DFT (PBE) run on H3C–Si–O–Si(NH)–H dimers at −1% strain finished: strain and steric energy penalty = 1.24 eV per dimer
r2SCAN meta-GGA run on Sc2Au (space group Pnma), (010) surface finished: vacuum work function = 3.63 eV
GW (G0W0 from r2SCAN) run on Sc2O2S (space group P63/mmc, hexagonal) finished: theoretical bandgap energy = 3.87 eV
PBE segregation energy in McLean's isotherm run on polycrystal of Ag + 0.08% Sn with 40 nm grains separated by Σ5(310) boundaries finished: solute content of the grain interiors = 0.063 at%